Relaxed structures from a DFT study of an O vacancy near the interface of amorphous HfO2 on amorphous In2O3

They can include metastable forms and reference structures, such as a clean host or a free molecule. Learned potentials proposed many of the starting structures, and made any amorphous part.

A periodic cell (Hf80In104O315, charge +1, net moment 1 μB), relaxed in HSE06:
499
Lattice="11 11 0 -11 11 0 0 0 26.2338" pbc="T T T"
O -0.142 9.499 0.013
O -0.123 20.497 0.025
Hf -3.31 8.137 0.213
Hf -5.395 5.476 0.326
O -1.504 7.176 0.28
Hf 7.729 8.123 0.26
O -5.224 9.457 0.291
O 5.79 9.471 0.291
O -1.47 18.176 0.32
O -0.038 4.547 0.402
O 0.003 15.531 0.395
Hf -5.438 16.521 0.356
In 1.777 5.665 0.538
O 3.861 6.46 0.541
O 3.899 17.43 0.48
In -1.187 11.232 0.638
O 1.03 11.841 0.579
O -9.963 11.85 0.581
In 1.812 16.654 0.553
In 9.814 11.225 0.664
O -3.283 11.847 0.743
O 7.714 11.881 0.754
O 2.689 3.674 0.994
O 2.703 14.659 0.996
O -8.247 9.714 1.101
O 2.725 9.681 1.121
In 0.734 2.898 1.422
In -6.8 8.275 1.35
In 4.26 8.317 1.377
In -5.295 11.343 1.403
In 5.714 11.355 1.409
In 0.744 13.894 1.436
O -4.486 7.11 1.586
O 6.5 7.144 1.634
O -7.234 12.294 1.616
O 3.763 12.274 1.606
O -2.363 9.349 1.663
O 8.649 9.36 1.692
O -1.114 1.966 1.938
In -0.291 8.317 1.884
O -1.117 12.953 1.927
In -0.236 19.295 1.901
In -3.069 13.863 2.048
In 7.914 13.851 2.033
O 1.574 18.215 2.047
O 1.445 7.162 2.062
O -5.414 15.616 2.121
O 5.546 15.616 2.115
In -8.902 11.156 2.461
In 2.092 11.154 2.462
O -4.889 13.017 2.63
O 6.088 13.031 2.645
In -6.785 14.083 2.693
In 4.179 14.072 2.697
O 0.935 4.677 2.893
O -2.701 15.737 2.948
O 0.997 15.735 2.906
O 0.209 10.129 3.069
O 0.251 21.1 3.055
O -2.808 4.683 3.152
O 5.645 10.21 3.241
O 1.314 1.93 3.308
In -3.51 9.273 3.334
O -5.37 10.225 3.263
O 1.334 12.944 3.301
In -4.655 6.038 3.435
O -6.715 7.509 3.355
O 4.195 7.594 3.352
In 7.489 9.234 3.362
In -4.407 16.911 3.436
In -0.867 5.351 3.589
In -0.846 16.306 3.634
In 2.373 6.451 3.746
O -1.003 7.434 3.704
O -0.912 18.41 3.734
In 2.352 17.423 3.78
In -0.741 1.498 3.992
In -0.743 12.459 3.959
O 3.484 4.526 4.133
O 8.229 13.01 4.084
O -2.772 13.061 4.127
O 3.472 15.523 4.166
O -3.86 7.64 4.438
O 7.221 7.572 4.45
O -8.312 10.56 4.51
O 2.653 10.572 4.513
In 1.598 3.589 4.621
In -4.668 11.988 4.586
In 6.321 11.963 4.581
O 4.325 13.035 4.641
O -6.644 13.038 4.654
In 1.565 14.599 4.667
In -6.765 9.051 4.835
In 4.215 9.077 4.841
O -0.568 14.421 4.799
O -0.59 3.463 4.893
O -3.099 10.487 4.945
In 0.775 9.583 5.036
O 7.908 10.468 4.951
In 0.808 20.574 5.024
O 2.228 8.045 5.249
O 2.26 19.022 5.248
In -2.889 3.746 5.265
O -4.686 5.096 5.375
O -4.577 16.007 5.405
O 1.293 5.584 5.505
In -2.099 7.534 5.581
In -2.703 14.576 5.597
O 1.268 16.577 5.576
In -2.015 18.507 5.621
O -0.278 0.452 5.692
O -1.802 5.521 5.674
O -0.309 11.457 5.702
O -1.768 16.478 5.687
In -6.206 14.737 5.816
In 4.755 14.735 5.815
O 5.1 10.715 6.108
In -7.794 11.884 6.135
In 3.214 11.877 6.122
O -5.92 10.704 6.166
O 6.667 13.477 6.184
O -4.319 13.384 6.261
O 1.821 2.534 6.393
O -0.688 8.874 6.438
O 1.826 13.53 6.43
O -0.616 19.87 6.438
O -6.384 7.94 6.637
O 4.643 7.947 6.613
In -2.025 10.545 6.679
In 9.025 10.524 6.662
In -0.215 4.787 6.826
In 2.629 6.712 6.903
In -0.234 15.936 7.034
In 2.594 17.718 6.978
In 6.027 6.352 7.143
O 4.167 5.24 7.175
In -5.031 6.348 7.177
O -3.426 7.837 7.163
O 7.619 7.874 7.164
O 4.152 16.212 7.23
O 4.217 13.341 7.449
O -1.358 14.093 7.435
In 0.333 12.586 7.54
O -6.797 13.376 7.47
In 0.368 1.549 7.563
O -9.075 10.904 7.622
O 1.87 10.883 7.584
O -1.136 3.101 7.694
In 5.776 9.332 7.859
In -5.331 9.382 7.868
In -5.011 12.385 7.918
In 6.045 12.407 7.853
O 7.429 10.794 8.027
O 1.529 4.98 8.083
O -3.602 10.75 8.092
O 1.577 15.998 8.142
O 1.514 7.665 8.354
O 10.166 11.041 8.393
O -0.885 11.103 8.401
O -0.899 17.408 8.353
O -1.192 5.956 8.465
In 0.416 9.379 8.537
In 2.969 14.588 8.544
In 2.959 3.618 8.571
O -3.83 5.158 8.63
O -3.68 16.126 8.555
O 1.688 18.664 8.561
In 0.405 20.251 8.607
O 4.724 10.906 8.91
O -6.276 10.984 9.035
In -2.823 7.195 9.07
O 5.969 7.61 9.072
O -5.062 7.731 9.113
In -2.702 18.16 9.068
O 1.534 2.139 9.372
In -1.979 3.959 9.404
O 1.561 13.105 9.371
In -2.25 14.46 9.364
In 0.62 6.148 9.51
O -1.389 8.793 9.639
In -8.295 11.334 9.621
In 2.722 11.296 9.556
O -4.409 13.386 9.643
O 6.513 13.261 9.668
In 0.721 17.026 9.743
O -1.409 19.838 9.694
O -0.463 15.254 9.941
In -2.385 10.765 10.029
In 8.68 10.803 9.981
O 4.104 4.334 10.081
In -4.898 15.505 10.146
O 4.032 15.099 10.202
In 6.046 15.29 10.177
O -9.574 9.94 10.426
O 1.467 9.869 10.358
O -0.273 4.499 10.508
O -1.602 1.83 10.62
O -1.718 12.733 10.615
O 6.753 9.906 10.702
In 5.654 11.657 10.793
O -4.367 10.089 10.88
In -5.439 11.937 10.941
In 0.388 2.613 11.135
In -5.39 7.89 11.148
In 5.76 7.951 11.144
In 0.485 13.901 11.135
O -3.066 7.308 11.164
O -3.038 18.228 11.168
O -3.084 4.23 11.254
O 3.639 7.374 11.272
O 3.697 11.873 11.323
O -7.416 12.218 11.342
O -3.112 15.224 11.268
O 3.542 18.348 11.266
O 0.618 7.031 11.357
O 1.661 15.789 11.534
O 0.451 18.151 11.452
O -5.247 5.785 11.68
O 5.812 5.864 11.741
In -1.212 8.192 11.713
In 2.059 8.55 11.847
In -1.318 19.238 11.812
O 2.002 4.175 11.898
In 1.993 19.562 11.868
In 3.758 5.367 11.955
In 3.66 16.343 11.954
O -2 10.146 12.127
O 9.032 10.247 12.055
In -2.657 13.544 12.396
In 8.306 13.518 12.398
O 6.759 12.105 12.456
In 0.285 5.279 12.634
O -4.295 12.236 12.645
In -3.326 5.836 12.675
O 0.934 1.413 12.82
O 1.213 12.775 12.779
O -0.734 14.656 12.847
In -3.279 16.786 12.772
O -0.73 3.526 12.965
In -3.973 10.182 13.04
In 3.273 13.03 12.954
In -8.032 13.415 13.023
In 0.24 16.515 13.013
O -5.197 8.497 13.148
O -6.387 14.654 13.124
O 4.422 14.671 13.129
O -1.408 6.651 13.248
O 5.839 8.702 13.151
O 0.222 8.931 13.199
In 7.223 10.241 13.269
O 0.207 20.029 13.318
In 10.416 10.925 13.426
O -1.491 17.765 13.417
O -7.88 9.083 13.53
O 3.11 8.989 13.581
In -0.875 10.649 13.797
O 9.2 12.49 14.044
O -1.683 12.584 14.016
O 7.165 14.407 14.116
O -3.631 14.663 14.117
O 4.046 6.015 14.16
O 4.038 17.071 14.199
O 1.49 15.135 14.306
O 1.683 3.706 14.44
O 0.965 6.247 14.42
O -7.375 12.061 14.55
Hf 0.252 13.617 14.52
O -4.126 5.94 14.563
O 3.678 11.909 14.62
O -4.303 17.102 14.583
Hf 0.111 2.574 14.667
Hf 4.578 8.038 14.686
Hf -6.511 8.086 14.746
O 8.777 9.348 14.692
In -8.767 10.476 14.737
In 2.221 10.348 14.817
Hf -5.526 15.328 14.776
Hf 5.415 15.319 14.797
O 0.825 17.566 14.758
Hf -0.422 7.638 14.897
O -1.933 9.166 14.969
O 0.526 11.476 15.089
O 0.479 0.518 15.23
O 6.873 11.334 15.177
Hf -0.513 19.071 15.154
Hf 2.507 5.413 15.479
Hf 2.434 16.533 15.542
Hf 7.916 13.198 15.606
Hf -2.868 13.446 15.595
O -1.355 3.575 15.669
O 1.061 8.716 15.728
O -1.219 14.694 15.675
O 6.185 8.446 15.846
O 1.217 19.936 15.762
O -4.862 8.304 15.864
O 3.6 14.877 15.927
O 3.713 3.84 15.989
O 3.836 9.704 16.087
O -7.165 9.808 16.064
O -4.955 13.495 16.095
O -1.63 6.436 16.204
Hf 4.939 11.597 16.212
Hf -6.228 11.707 16.191
O 5.89 13.609 16.248
O 3.342 7.163 16.27
O -1.764 17.578 16.281
O 3.323 18.236 16.337
Hf -3.76 6.815 16.395
Hf 8.085 10.078 16.517
O -1.879 11.915 16.471
O 0.987 13.397 16.518
Hf -3.84 17.86 16.467
O 9.112 11.834 16.629
O 0.834 2.439 16.72
O -5.247 5.373 16.663
Hf -2.678 10.064 16.666
O -5.238 16.336 16.723
O -0.95 20.389 16.947
O -4.673 10.719 17.121
Hf -1.592 4.673 17.302
O 1.76 5.061 17.338
Hf 2.329 8.541 17.321
Hf -1.555 15.819 17.309
Hf 0.049 0.735 17.446
O -0.78 9.85 17.411
O 1.737 16.059 17.379
Hf 2.282 19.582 17.402
O -2.984 3.213 17.495
O 6.254 10.706 17.514
Hf 0.14 11.74 17.45
O -2.922 14.322 17.472
O -7.454 12.181 17.581
Hf 2.584 14.124 17.619
Hf 2.551 3.137 17.662
O -2.925 8.349 17.731
O 3.733 12.199 17.664
O 7.833 8.384 17.782
O 1.702 10.471 17.768
O -9.542 10.393 18.04
Hf -4.731 15.01 18.048
Hf 6.241 15.008 17.986
O 0.721 7.468 18.123
O 0.686 18.498 18.131
O -3.315 5.63 18.212
O -3.327 16.648 18.282
O 4.402 14.492 18.547
O -6.555 14.354 18.575
O -0.362 4.453 18.796
O -2.781 10.601 18.82
O -0.374 15.47 18.804
Hf -0.892 8.523 18.94
O 8.502 10.374 18.857
O 1.503 12.66 18.942
Hf -1.045 19.631 18.862
O 1.502 1.692 19.022
Hf -4.574 9.812 19.024
O -0.912 12.552 19.043
O -0.923 1.564 19.082
Hf 6.595 9.663 19.148
O 3.165 9.016 19.175
O -7.689 9.109 19.182
Hf 1.24 5.823 19.355
O 5.836 7.837 19.388
O -5.095 7.923 19.379
Hf 2.964 11.143 19.354
Hf -8.13 11.191 19.443
Hf 1.231 16.83 19.366
O 3.152 17.318 19.548
O 2.15 3.908 19.625
O 3.171 6.255 19.606
O 2.14 14.889 19.627
O -6.015 10.985 19.764
O -1.961 18.23 19.942
O -1.933 7.153 19.95
O 4.97 10.668 19.953
Hf 0.252 13.925 20.132
O -4.879 15.505 20.085
O 6.16 15.469 20.066
Hf 0.233 2.937 20.157
Hf -3.838 6.422 20.198
Hf -3.853 17.423 20.249
O -0.566 9.918 20.308
O -0.505 20.91 20.309
Hf -2.097 11.625 20.423
Hf -6.957 7.686 20.509
Hf 4.021 7.691 20.519
Hf 8.947 11.591 20.47
Hf -6.908 14.683 20.535
Hf 4.106 14.655 20.515
O 0.468 7.491 20.584
O -3.799 12.845 20.646
O 7.211 12.786 20.635
O 0.479 18.435 20.629
O 3.697 12.688 20.77
O -7.385 12.734 20.873
O -3.937 10.233 21.053
O 7.2 10.233 21.088
O 0.304 4.932 21.172
O -9.072 10.732 21.242
O 1.933 10.741 21.197
O 0.297 15.907 21.181
O -2.581 5.137 21.317
O -1.397 13.473 21.347
O -2.565 16.136 21.303
O -1.408 2.474 21.376
O -5.512 6.652 21.464
O 5.471 6.681 21.527
Hf -5.378 11.81 21.552
Hf 5.634 11.762 21.552
Hf 0.847 9.117 21.772
Hf 0.838 20.08 21.762
Hf -1.104 6.528 21.855
Hf -3.556 14.514 21.88
Hf 7.437 14.495 21.851
Hf -1.089 17.523 21.857
O 1.088 2.479 22.016
O 3.195 4.717 21.997
O -3.21 7.589 22.014
O 2.76 8.08 22.045
O 1.111 13.462 21.976
O 3.203 15.703 21.963
O 2.783 19.072 22.027
O 5.373 13.851 22.149
O -3.199 18.572 22.052
O -5.627 13.879 22.159
O -1.742 11.124 22.378
O 9.323 11.115 22.421
O -0.998 8.517 22.653
O -6.744 10.913 22.716
O -0.991 19.501 22.669
O 4.259 10.94 22.753
Hf -8.511 12.085 22.83
Hf 2.48 12.066 22.807
Hf 8.048 9.549 22.918
Hf -2.996 9.554 22.866
Hf 1.32 4.452 23.014
Hf 1.332 15.431 23
O -4.56 4.79 23.196
O 0.688 6.48 23.151
O -4.554 15.806 23.215
O 0.699 17.466 23.16
Hf -0.765 1.779 23.314
Hf -0.775 12.757 23.279
Hf -4.558 6.813 23.361
Hf 6.434 6.831 23.403
O -4.243 11.328 23.528
O 6.784 11.323 23.548
O -2.782 13.774 23.535
O 8.208 13.784 23.54
O -4.872 8.838 23.638
O 6.142 8.856 23.645
Hf -6.572 15.406 23.642
Hf 4.427 15.392 23.614
O 1.14 9.03 23.845
O -10.172 11.595 23.84
O 0.814 11.567 23.781
O -7.994 13.827 23.838
O 2.995 13.814 23.81
O 1.142 20.023 23.845
O -1.73 6.256 23.917
O -1.704 17.236 23.944
O 4.527 17.442 23.913
O -0.241 3.656 24
O 4.524 6.446 23.98
Hf 2.589 7.314 24.016
O -0.223 14.618 23.984
Hf 2.601 18.303 24.006
O 2.481 5.226 24.513
Hf -5.991 10.305 24.544
O 2.502 16.212 24.491
Hf 5.011 10.308 24.561
Hf -0.557 7.881 24.697
Hf -0.532 18.854 24.717
O -2.453 8.999 24.784
O 8.567 8.982 24.823
O -7.511 8.925 24.924
O 3.493 8.927 24.931
O 3.126 11.448 24.879
O -7.848 11.453 24.864
O -1.633 12.102 25.024
O 9.365 12.129 25.057
Hf -3.561 12.743 25.119
Hf 7.431 12.756 25.112
In -1.6 4.709 25.311
In -1.569 15.663 25.309
O -4.121 6.563 25.377
O -4.124 17.57 25.42
Hf -9.246 10.142 25.54
O -6.021 14.903 25.533
O 4.982 14.877 25.502
O 1.236 7.331 25.599
Hf 1.759 10.12 25.563
O -5.518 12.122 25.607
O 5.479 12.124 25.604
O 1.253 18.304 25.603
In 3.551 13.248 25.882
In -7.443 13.255 25.896
O -3.17 3.61 26.211
O -3.125 14.552 26.19

A periodic cell (Hf80In104O315), relaxed in HSE06:
499
Lattice="11 11 0 -11 11 0 0 0 26.2338" pbc="T T T"
O -0.139 9.501 0.012
O -0.121 20.495 0.031
Hf -3.307 8.142 0.214
Hf -5.454 5.511 0.313
O -1.504 7.18 0.29
Hf 7.724 8.126 0.253
O -5.215 9.478 0.278
O 5.787 9.477 0.288
Hf -5.443 16.525 0.348
O -1.479 18.178 0.317
O -0.038 4.544 0.388
O -0.011 15.535 0.397
In 1.773 5.665 0.543
O 3.856 6.465 0.534
O 3.853 17.471 0.505
In -1.188 11.233 0.639
O -9.965 11.847 0.586
O 1.031 11.847 0.574
In 1.783 16.673 0.599
In 9.819 11.228 0.661
O -3.285 11.854 0.743
O 7.715 11.871 0.753
O 2.685 3.677 0.992
O 2.697 14.669 0.996
O -8.233 9.71 1.113
O 2.723 9.69 1.117
In 0.729 2.9 1.422
In -6.753 8.3 1.401
In 4.253 8.322 1.369
In -5.298 11.359 1.397
In 5.71 11.366 1.404
In 0.74 13.896 1.431
O -4.547 7.167 1.591
O 6.492 7.15 1.627
O -7.239 12.301 1.611
O 3.758 12.283 1.603
O -2.362 9.355 1.659
O 8.647 9.36 1.692
O -1.12 1.971 1.934
In -0.289 8.323 1.886
O -1.119 12.956 1.922
In -0.259 19.314 1.916
In -3.072 13.872 2.048
In 7.911 13.863 2.026
O 1.449 7.169 2.06
O -5.419 15.626 2.116
O 5.528 15.646 2.099
O 1.539 18.233 2.082
In -8.902 11.158 2.464
In 2.089 11.161 2.46
O -4.896 13.028 2.628
O 6.081 13.053 2.631
In -6.795 14.096 2.685
In 4.172 14.089 2.691
O 0.921 4.681 2.881
O 0.993 15.745 2.895
O -2.711 15.745 2.961
O -2.823 4.7 3.142
O 0.21 10.135 3.065
O 0.24 21.117 3.069
O -5.382 10.219 3.236
O 5.644 10.232 3.239
O 1.307 1.936 3.306
O 4.192 7.613 3.349
In -3.515 9.283 3.327
O 1.329 12.953 3.298
In -4.672 6.053 3.436
O -6.725 7.519 3.4
In 7.487 9.254 3.363
In -4.418 16.931 3.433
In -0.877 5.358 3.587
In -0.848 16.32 3.632
In 2.37 6.466 3.748
O -1.004 7.44 3.701
O -0.938 18.419 3.74
In 2.344 17.447 3.805
In -0.751 1.506 3.988
In -0.75 12.468 3.957
O 3.47 4.552 4.12
O 8.217 13.028 4.077
O -2.775 13.071 4.115
O 3.465 15.537 4.163
O -3.856 7.648 4.431
O 7.209 7.594 4.448
O -8.319 10.571 4.512
O 2.649 10.584 4.512
In 1.59 3.6 4.614
In -4.684 11.993 4.577
In 6.31 11.982 4.579
O -6.671 13.067 4.634
O 4.321 13.052 4.637
In 1.558 14.611 4.663
In 4.21 9.092 4.841
O -0.574 14.435 4.785
O -0.599 3.471 4.882
In -6.762 9.073 4.879
O -3.088 10.509 4.915
In 0.77 9.597 5.04
O 7.899 10.489 4.951
In 0.806 20.6 5.043
O 2.222 8.057 5.247
In -2.901 3.761 5.265
O 2.254 19.042 5.28
O -4.693 5.113 5.379
O -4.596 16.044 5.398
O 1.28 5.595 5.5
In -2.102 7.543 5.582
In -2.714 14.595 5.574
O 1.256 16.589 5.573
In -2.031 18.515 5.626
O -0.299 0.466 5.692
O -1.807 5.529 5.666
O -0.311 11.466 5.697
O -1.775 16.487 5.689
In -6.217 14.764 5.798
In 4.746 14.756 5.814
O -5.916 10.745 6.137
O 5.09 10.73 6.105
In -7.796 11.903 6.133
In 3.206 11.893 6.123
O -4.344 13.427 6.217
O 6.661 13.488 6.185
O 1.807 2.551 6.39
O -0.693 8.884 6.432
O 1.812 13.537 6.424
O -0.628 19.882 6.44
O 4.63 7.967 6.615
O -6.377 7.987 6.679
In 9.008 10.533 6.666
In -2.031 10.554 6.671
In -0.221 4.799 6.825
In 2.61 6.731 6.907
In -0.248 15.937 7.041
In 2.587 17.734 6.996
O 4.146 5.26 7.167
In -5.041 6.369 7.205
In 6.008 6.369 7.153
O -3.416 7.851 7.17
O 7.607 7.892 7.167
O 4.14 16.234 7.221
O -6.803 13.407 7.447
O 4.209 13.363 7.446
O -1.371 14.092 7.419
In 0.325 12.585 7.544
In 0.352 1.557 7.555
O -9.103 10.915 7.601
O 1.867 10.897 7.587
O -1.145 3.11 7.682
In 5.761 9.355 7.859
In -5.016 12.399 7.865
In 6.037 12.435 7.864
In -5.291 9.382 7.961
O -3.618 10.785 8.023
O 7.414 10.812 8.033
O 1.519 5.003 8.086
O 1.568 16.007 8.137
O -0.905 17.424 8.348
O -1.191 5.975 8.447
O 1.498 7.689 8.358
O 10.151 11.049 8.393
O -0.903 11.106 8.407
In 2.949 3.634 8.557
O -3.808 5.129 8.622
In 0.394 9.398 8.562
In 2.963 14.603 8.553
O -3.705 16.155 8.551
O 1.678 18.671 8.578
In 0.381 20.248 8.603
O 4.718 10.929 8.913
O -6.337 11.013 8.956
In -2.817 7.197 9.074
O -5.065 7.641 9.111
O 5.947 7.64 9.074
In -2.717 18.157 9.066
O 1.522 2.156 9.361
In -1.993 3.96 9.395
O 1.557 13.119 9.367
In -2.269 14.409 9.353
In 0.602 6.169 9.514
In -8.333 11.345 9.608
In 2.717 11.312 9.561
O -4.366 13.385 9.578
O -1.396 8.806 9.677
O 6.5 13.283 9.68
In 0.704 17.02 9.745
O -1.428 19.844 9.69
O -0.484 15.244 9.915
In 8.666 10.808 9.983
O 4.097 4.324 10.076
In -2.428 10.744 10.103
In -4.903 15.472 10.138
O 4.037 15.153 10.188
In 6.049 15.33 10.188
O 1.468 9.885 10.364
O -9.604 9.95 10.422
O -0.29 4.509 10.496
O -1.603 1.83 10.616
O -4.396 9.98 10.578
O -1.679 12.713 10.627
O 6.737 9.921 10.726
In 5.644 11.68 10.805
In -5.438 11.79 10.855
In 0.386 2.633 11.131
In 5.736 7.95 11.145
In 0.452 13.892 11.129
O -3.06 7.265 11.164
In -5.286 7.981 11.188
O -3.044 18.246 11.163
O -3.085 4.221 11.259
O -7.392 7.41 11.276
O 3.613 7.366 11.285
O 3.689 11.921 11.318
O -7.402 12.174 11.324
O -3.115 15.213 11.26
O 0.578 7.044 11.361
O 0.463 18.164 11.443
O 1.665 15.803 11.518
O -5.232 5.819 11.704
O 5.809 5.86 11.72
In -1.28 8.219 11.766
In 2.024 8.546 11.849
In -1.31 19.243 11.806
In 2.013 19.571 11.845
O 1.993 4.168 11.887
In 3.673 16.397 11.937
In 3.756 5.359 11.954
O 9.028 10.25 12.054
O -2.161 10.118 12.227
O -4.265 12.189 12.443
In -2.671 13.524 12.387
In 8.308 13.511 12.393
O 6.756 12.109 12.469
In 0.282 5.289 12.63
In -3.313 5.803 12.693
In -3.268 16.789 12.73
O 0.941 1.418 12.805
O 1.203 12.785 12.774
O -0.745 14.668 12.836
O -0.729 3.529 12.961
In 3.252 13.067 12.959
In -8.014 13.383 13
In 0.25 16.513 13.007
O -6.408 14.661 13.124
O 4.423 14.694 13.116
O -5.207 8.676 13.174
O 5.824 8.688 13.152
O 0.199 8.938 13.199
O -1.411 6.634 13.273
In 7.214 10.228 13.256
O 0.191 20.031 13.316
In 10.43 10.934 13.402
O -1.482 17.763 13.398
O -7.917 9.069 13.544
O 3.089 9.016 13.563
In -4.069 10.43 13.628
In -0.928 10.63 13.809
O 9.203 12.488 14.037
O -1.667 12.59 14.007
O 7.175 14.432 14.113
O -3.688 14.532 14.111
O 4.074 6.024 14.173
O 4.037 17.085 14.189
O 1.482 15.134 14.304
O 1.69 3.7 14.435
O 0.989 6.247 14.405
Hf 0.231 13.611 14.516
O -4.146 5.967 14.562
O 3.665 11.924 14.614
O -7.36 12.056 14.553
O -4.213 17.009 14.579
Hf 0.118 2.576 14.662
Hf -6.497 8.1 14.72
Hf 4.534 8.057 14.689
O 8.755 9.322 14.697
O 0.828 17.569 14.749
In 2.201 10.363 14.81
In -8.761 10.48 14.75
Hf -5.517 15.305 14.777
Hf 5.412 15.333 14.787
Hf -0.42 7.624 14.915
O -1.901 9.106 15.023
O 0.499 11.469 15.085
Hf -0.513 19.068 15.143
O 0.477 0.517 15.217
O 6.87 11.329 15.169
Hf 2.515 5.404 15.476
Hf 2.434 16.538 15.534
Hf 7.914 13.195 15.594
Hf -2.898 13.381 15.606
O -1.352 3.566 15.67
O 1.068 8.714 15.723
O -1.246 14.668 15.661
O 6.16 8.399 15.827
O 1.209 19.934 15.763
O -4.87 8.301 15.892
O 3.6 14.881 15.919
O 3.712 3.832 15.99
O 3.825 9.709 16.072
O -7.162 9.796 16.062
O -1.628 6.416 16.219
Hf 4.932 11.601 16.198
Hf -6.186 11.673 16.193
O -4.974 13.513 16.173
O 5.887 13.606 16.233
O 3.325 7.165 16.272
O -1.741 17.57 16.284
O 3.324 18.23 16.333
Hf -3.76 6.816 16.405
Hf -3.829 17.84 16.443
Hf 8.084 10.077 16.508
O -1.861 11.9 16.502
O 0.982 13.39 16.514
Hf -2.726 10.069 16.649
O 9.106 11.834 16.622
O 0.836 2.426 16.716
O -5.245 5.368 16.663
O -5.245 16.339 16.709
O -0.946 20.408 16.949
O -4.707 10.702 17.238
Hf -1.596 4.659 17.306
O 1.757 5.051 17.332
Hf 2.31 8.537 17.324
Hf -1.556 15.795 17.292
Hf 0.048 0.72 17.436
O -0.788 9.839 17.398
Hf 0.126 11.726 17.444
O 1.735 16.056 17.373
Hf 2.287 19.574 17.392
O -2.992 3.201 17.489
O 6.242 10.685 17.495
O -2.921 14.302 17.475
O -7.43 12.166 17.586
Hf 2.576 14.12 17.608
Hf 2.559 3.121 17.654
O -2.938 8.345 17.738
O 3.73 12.196 17.656
O 7.833 8.377 17.764
O 1.699 10.466 17.768
O -9.529 10.393 18.024
Hf -4.739 14.992 18.02
Hf 6.235 15.001 17.981
O 0.704 7.468 18.125
O 0.687 18.497 18.135
O -3.319 5.617 18.22
O -3.331 16.636 18.263
O 4.396 14.486 18.542
O -6.563 14.357 18.576
O -0.364 4.441 18.798
O -2.752 10.557 18.843
O -0.375 15.458 18.797
Hf -1.049 19.623 18.85
Hf -0.921 8.537 18.928
O 8.491 10.37 18.852
O 1.502 12.655 18.94
O 1.508 1.681 19.022
O -0.919 1.551 19.075
Hf 6.589 9.657 19.137
Hf -4.555 9.778 19.067
O -0.911 12.542 19.051
O 3.165 9.013 19.178
O -7.71 9.083 19.191
Hf 1.233 5.816 19.348
Hf 2.96 11.141 19.347
O 5.837 7.832 19.388
O -5.107 7.89 19.388
Hf -8.121 11.177 19.433
Hf 1.225 16.824 19.361
O 2.148 3.902 19.622
O 3.163 6.253 19.597
O 2.134 14.882 19.624
O 3.153 17.29 19.565
O -6.023 10.93 19.81
O 4.971 10.675 19.939
O -1.957 18.215 19.931
O -1.942 7.15 19.953
Hf 0.251 13.919 20.128
O -4.87 15.485 20.077
O 6.152 15.462 20.067
Hf 0.241 2.924 20.15
Hf -3.843 6.407 20.205
Hf -3.852 17.406 20.229
O -0.557 9.912 20.314
O -0.506 20.897 20.3
Hf -2.09 11.614 20.43
Hf -6.964 7.669 20.517
Hf 4.02 7.68 20.515
Hf 8.946 11.583 20.463
Hf -6.906 14.674 20.532
Hf 4.099 14.654 20.509
O 0.466 7.478 20.59
O -3.798 12.828 20.65
O 7.212 12.781 20.631
O 0.484 18.426 20.635
O 3.694 12.686 20.77
O -7.377 12.725 20.869
O -3.924 10.226 21.077
O 7.194 10.228 21.083
O 0.304 4.924 21.171
O -9.07 10.723 21.243
O 1.936 10.734 21.199
O 0.295 15.903 21.179
O -2.581 5.127 21.322
O -2.568 16.133 21.304
O -1.404 2.463 21.368
O -1.398 13.471 21.35
O -5.516 6.642 21.489
O 5.473 6.662 21.517
Hf 5.632 11.758 21.543
Hf -5.378 11.801 21.561
Hf 0.847 9.107 21.766
Hf 0.842 20.072 21.762
Hf -1.105 6.524 21.851
Hf -3.556 14.506 21.872
Hf 7.436 14.485 21.85
Hf -1.091 17.52 21.853
O 1.091 2.47 22.013
O 3.195 4.711 21.993
O -3.209 7.582 22.02
O 2.764 8.069 22.044
O 1.11 13.458 21.978
O 3.204 15.7 21.965
O -3.2 18.572 22.04
O 2.784 19.056 22.042
O 5.373 13.846 22.146
O -5.626 13.873 22.161
O -1.732 11.119 22.387
O 9.322 11.106 22.413
O -0.997 8.511 22.657
O -6.744 10.912 22.728
O 4.26 10.934 22.748
O -0.99 19.498 22.667
Hf -8.511 12.075 22.829
Hf 2.481 12.062 22.803
Hf -2.991 9.548 22.875
Hf 8.044 9.543 22.91
Hf 1.32 4.447 23.008
Hf 1.331 15.432 23
O -4.554 4.779 23.204
O 0.68 6.472 23.157
O -4.551 15.798 23.218
O 0.69 17.459 23.169
Hf -0.762 1.769 23.305
Hf -0.772 12.757 23.281
Hf -4.545 6.802 23.374
Hf 6.439 6.822 23.39
O -4.238 11.32 23.54
O 6.784 11.313 23.545
O -2.782 13.772 23.533
O 8.212 13.77 23.533
O 6.141 8.847 23.642
Hf -6.572 15.402 23.637
Hf 4.428 15.386 23.613
O -4.865 8.828 23.651
O 1.14 9.025 23.842
O -10.172 11.585 23.834
O 0.819 11.567 23.789
O -7.994 13.821 23.835
O 2.999 13.808 23.81
O -1.741 6.255 23.921
O -1.717 17.237 23.939
O 1.141 20.014 23.852
O -0.241 3.646 23.991
O 4.528 6.442 23.974
Hf 2.592 7.31 24.015
O -0.224 14.618 23.987
O 4.544 17.429 23.961
Hf 2.603 18.293 24.023
O 2.482 5.223 24.507
O 2.504 16.207 24.484
Hf -5.988 10.3 24.553
Hf 5.014 10.307 24.557
Hf -0.554 7.873 24.699
Hf -0.535 18.851 24.717
O -2.448 8.998 24.793
O 8.567 8.983 24.819
O -7.51 8.924 24.922
O 3.493 8.925 24.93
O -7.853 11.448 24.873
O 3.132 11.446 24.876
O -1.631 12.105 25.027
O 9.37 12.115 25.049
Hf -3.561 12.744 25.117
Hf 7.438 12.745 25.11
In -1.601 4.695 25.298
In -1.576 15.664 25.303
O -4.116 6.553 25.399
O -4.126 17.573 25.414
Hf -9.237 10.127 25.55
O -6.028 14.907 25.532
O 4.97 14.886 25.511
O 1.236 7.326 25.599
Hf 1.758 10.124 25.555
O -5.522 12.134 25.601
O 5.48 12.128 25.599
O 1.247 18.299 25.611
In -7.45 13.256 25.891
In 3.546 13.251 25.882
O -3.149 3.581 26.199
O -3.13 14.557 26.189
